{"compound": "antipolar Pbca-Hf0.75Zr0.25O2 with 3.12% of the host cations replaced by germanium", "system": "relaxed lattice parameters and positions (zero stress), one Hf23Zr8GeO64 SQS, no configurational averaging", "method": "r2SCAN+rVV10", "effective coordination of O atoms": 3.4, "average bond distance of O to its bonded neighbors [angstrom]": 2.127}
{"compound": "Y- and W-codoped o-HfO2 (Pca2₁), Y at 12.5% and W at 6.25% of the cation sublattice", "system": "relaxed lattice parameters and positions (zero stress), one Hf26Y4W2O64 SQS, no configurational averaging", "method": "r2SCAN+rVV10", "effective coordination of O atoms": 3.2, "average bond distance of O to its bonded neighbors [angstrom]": 2.117}